- orthorhombic Ir2Ga2B (Immm): r2SCAN calculated density 12.82 g cm⁻³, energy above the lowest-energy combination of other phases 105 meV atom⁻¹, energy of cohesion 5.54 eV/atom, DOS at the Fermi level 0.29 per eV per atom
- CrB-type ThPt: r2SCAN+rVV10 calculated density 14.56 g cm⁻³, energy above the lowest-energy combination of other phases -128 meV atom⁻¹, energy of cohesion 7.55 eV/atom, DOS at the Fermi level 0.60 per eV per atom